Zn5YMg7 (space group #8), neutral zinc-on-magnesium antisite defect (Zn_Mg) (next to 7 Mg, 1 Y and 6 Zn), supercell size: 26 atoms, reference: pure elements | r²SCAN | energy of formation: 0.18 eV
HfAs (space group #160), neutral carbon in an interstitial position (C_i), Hf-rich environment, 28 atoms per supercell | r²SCAN | energy of formation: 2.77 eV
SnPb2S2Se (space group #6), neutral oxygen in an interstitial position (O_i), supercell size: 24 atoms, reference: pure elements | PBEsol | energy of formation: -0.53 eV
CoRuMgSi (space group #216), neutral cobalt-on-ruthenium antisite defect (Co_Ru), supercell size: 32 atoms, reference: pure elements | r2SCAN+rVV10 | energy of formation: 0.28 eV
Ru6ScP4 (space group #187), neutral missing ruthenium atom (v_Ru) (11-fold site), supercell size: 33 atoms, reference: pure elements | MACE-MPA-0 (machine-learned potential) | energy of formation: 1.38 eV
Cu4Ni3Co (space group #35), neutral missing cobalt atom (v_Co), supercell size: 32 atoms, reference: pure elements | BEEF-vdW (remark: doubtful: it includes the strain energy of another functional's geometry) | energy of formation: 0.56 eV
Ta3NbV2C6 (space group P4mm), neutral V vacancy (site 2 of 2), 48-atom cell, from the pure elements | PET-OMat-S (machine-learned potential) | energy of formation: 3.72 eV
AlZr3C (space group #63), neutral aluminum-on-zirconium antisite defect (Al_Zr) (14-fold site), supercell size: 30 atoms, reference: pure elements | r²SCAN | energy of formation: 1.58 eV
Ta3Cr8Ga (space group P3m1), neutral Ta vacancy (next to 12 Cr, 3 Ga and 1 Ta), 36-atom cell, from the pure elements | BLYP (remark: doubtful: it includes the strain energy of another functional's geometry) | energy of formation: 3.63 eV
SnHgAg2Te4 (space group #121), neutral missing tellurium atom (v_Te), supercell size: 32 atoms, reference: pure elements | r2SCAN+D3(BJ)-ATM+SOC (remark: doubtful: it includes the strain energy of another functional's geometry) | energy of formation: 1.23 eV
FeZr6Si2 (space group #157), neutral iron-on-silicon antisite defect (Fe_Si), supercell size: 27 atoms, reference: pure elements | HSE06 (remark: doubtful: it includes the strain energy of another functional's geometry) | energy of formation: 3.47 eV
BiIn4Ag15 (space group #123), neutral missing indium atom (v_In) (site 1 of 2), supercell size: 40 atoms, reference: pure elements | mBEEF (remark: doubtful: it includes the strain energy of another functional's geometry) | energy of formation: 0.68 eV
Zr6HfN7 (space group #12), neutral missing nitrogen atom (v_N) (site 3 of 4), supercell size: 28 atoms, reference: pure elements | r2SCAN+D3(BJ) | energy of formation: 3.71 eV
ScSb3Se3Te3 (space group #8), neutral native selenium interstitial (Se_i), supercell size: 30 atoms, reference: pure elements | r2SCAN+rVV10 (remark: doubtful: it includes the strain energy of another functional's geometry) | energy of formation: 1.53 eV
Ti2Zr2HfN5 (space group #71), neutral titanium-on-zirconium antisite defect (Ti_Zr), supercell size: 50 atoms, reference: pure elements | r2SCAN+rVV10 | energy of formation: 0.08 eV
Bi3Ga3Sc10 (space group #189), neutral scandium-on-bismuth antisite defect (Sc_Bi), supercell size: 32 atoms, reference: pure elements | PET-OMAD-S (machine-learned potential) | energy of formation: 2.89 eV
Ni6Zn2C (space group P4/mmm), neutral Ni vacancy (12-fold site), 36-atom cell, from the pure elements | HSE06 (remark: doubtful: it includes the strain energy of another functional's geometry) | energy of formation: 1.32 eV
AuLa2Ge (space group #123), neutral native gold interstitial (Au_i), supercell size: 32 atoms, reference: pure elements | r²SCAN (remark: doubtful: it includes the strain energy of another functional's geometry) | energy of formation: 0.50 eV
Cd8S5Te3 (space group #8), neutral missing tellurium atom (v_Te) (site 3 of 3), supercell size: 32 atoms, reference: pure elements | OFR2 (remark: doubtful: it includes the strain energy of another functional's geometry) | energy of formation: 2.33 eV
PdRhCa2N (space group #123), neutral calcium-on-palladium antisite defect (Ca_Pd), supercell size: 40 atoms, reference: pure elements | optPBE-vdW (remark: doubtful: it includes the strain energy of another functional's geometry) | energy of formation: 1.01 eV
Ag3CsF6 (space group #1), neutral native silver interstitial (Ag_i), supercell size: 30 atoms, reference: pure elements | PBEsol (remark: doubtful) | energy of formation: 0.35 eV
TaWMo5 (space group I4mm), neutral W vacancy, 35-atom cell, from the pure elements | SG4 (remark: doubtful: it includes the strain energy of another functional's geometry) | energy of formation: 4.20 eV
Pb2AlLiO6 (space group #146), neutral missing lead atom (v_Pb) (site 1 of 2), supercell size: 40 atoms, reference: pure elements | PBEsol | energy of formation: 8.30 eV
In2Al5P4As3 (space group R3m), neutral As vacancy (site 3 of 3), 42-atom cell, from the pure elements | PET-OMat-S (machine-learned potential) | energy of formation: 1.42 eV
Mn2MgCl6 (space group #12), neutral missing chlorine atom (v_Cl) (next to 2 Mg and 1 Mn), supercell size: 36 atoms, reference: pure elements | HSE06 (remark: not the ground state; doubtful: it includes the strain energy of another functional's geometry) | energy of formation: 4.68 eV
VNbO5 (space group #5), neutral vanadium-on-niobium antisite defect, supercell size: 28 atoms, reference: pure elements | MS0 | energy of formation: 2.17 eV
In3AgPtIrY3 (space group #143), neutral native indium interstitial (In_i), supercell size: 27 atoms, reference: pure elements | r²SCAN | energy of formation: 2.19 eV
Zn2HgCdS4 (space group #6), neutral zinc-on-cadmium antisite defect (Zn_Cd), supercell size: 32 atoms, reference: pure elements | AM05 (remark: doubtful: it includes the strain energy of another functional's geometry) | energy of formation: -0.24 eV
HCrO2 (space group #9), neutral missing hydrogen atom (v_H), supercell size: 32 atoms, reference: pure elements | MS-PBEl (remark: doubtful: it includes the strain energy of another functional's geometry) | energy of formation: 1.33 eV
SnGe4SSe4 (space group #8), neutral native selenium interstitial (Se_i), supercell size: 30 atoms, reference: pure elements | PBEsol | energy of formation: 1.67 eV
AgPd2Se4 (space group #227), neutral silver-on-selenium antisite defect (Ag_Se), supercell size: 56 atoms, reference: pure elements | PBEsol | energy of formation: 1.36 eV
Mg6CuGa2 (space group P-62m), neutral Ga-on-Mg antisite (13-fold site), 27-atom cell, from the pure elements | vdW-DF2 (remark: doubtful: it includes the strain energy of another functional's geometry) | energy of formation: 0.33 eV